DFT results

[HSE06 hybrid DFT] oxygen vacancy with incorporated hydrogen near the interface between amorphous Al2O3 and the amorphous SiO2 beneath it, a-Al2O3 side of interface 1, d = 2.1 Å (remark: one site in one model; the defect moves or rebonds away from this site; includes a wider rearrangement of the stack; not checked against measurements): E_b (positive if bound) vs. interstitial H 2.1 Å into amorphous Al2O3, E_F at the conduction band minimum of amorphous Al2O3 = 0.81 eV